We ran DFT-PBEsol on a single O adatom on the Cu(111) surface (remark: not checked against measurements) and found that its E_ad, free-atom reference (negative for exothermic adsorption) is -5.010 eV. When a single Mo adatom on Ru(0001) with Au in a quarter of its top layer is calculated with r2SCAN+rVV10 (remark: this method missed its lab check on metal adatoms; the slab's magnetism may be an artefact; the added element's arrangement is assumed), the E_ad, free-atom reference (negative for exothermic adsorption) is -5.140 eV.